crystal, symmetry, theory, result
Fe5PdRh4, P4/mmm, r2SCAN meta-GGA, electronic density of states at the Fermi level N(EF) 0.90 per eV per atom
I6InRb2Sm, R3, r2SCAN+rVV10, E(VB) − E(VB−1) 0.95 eV